{"formula": "ZrIr", "sg": "Cmcm", "xc": "r²SCAN", "interband ε2 (0.5 eV)": 35, "interband ε2 (0.75 eV)": 25, "interband ε2 (1 eV)": 34, "interband ε2 (1.25 eV)": 32, "interband ε2 (1.5 eV)": 25, "interband ε2 (2 eV)": 22}
{"formula": "cubic Cs₂KGdAt₆", "sg": "Fm-3m", "xc": "HSE", "calculated band gap [eV]": 3.63}
{"formula": "hexagonal Mg₃Rh₂PdSn₃", "sg": "P-62m", "xc": "r²SCAN", "unscreened plasma energy of free electrons [eV]": 3.87, "least unscreened plasma energy over polarisations [eV]": 3.29, "lowest plasmon [eV]": 15.58, "plasmonic quality −ε1/ε2 at 633 nm": 0.24, "sunlight absorbed by an opaque piece [%]": 44, "daylight through a 10 nm film [%]": 34}
{"formula": "CaZn2Al2", "sg": "P4/nmm", "xc": "r²SCAN", "energy of formation [eV/atom]": -0.29}
{"formula": "orthorhombic Nb₃AuC", "sg": "Cmcm", "xc": "r²SCAN", "plasma frequency [eV]": 2.93, "rms Fermi velocity [×10⁵ m/s]": 2.70, "resistivity times mean free path [×10⁻¹⁶ Ω m²]": 16.8, "lowest plasma frequency [eV]": 2.13, "highest plasma frequency [eV]": 3.77, "resistivity times mean free path along best axis [×10⁻¹⁶ Ω m²]": 11.0}
{"formula": "monoclinic Rb₂K₄Zn₂O₅", "sg": "C2/m", "xc": "HSE", "calculated least direct gap [eV]": 3.00, "calculated band gap with spin-orbit coupling [eV]": 2.96}
{"formula": "hexagonal ordered AgGa₀.₅Al₁.₅", "sg": "P6₃/mmc", "xc": "r²SCAN", "reflectance (450 nm) [%]": 79, "reflectance (550 nm) [%]": 83, "reflectance (633 nm) [%]": 84, "reflectance (650 nm) [%]": 84}
{"formula": "orthorhombic K₂NaAlAs₂", "sg": "Ibam", "xc": "r2SCAN+rVV10", "mean Bader charge (K) [e]": 0.75, "mean Bader charge (Na) [e]": 0.79, "mean Bader charge (Al) [e]": 1.94, "mean Bader charge (As) [e]": -2.11}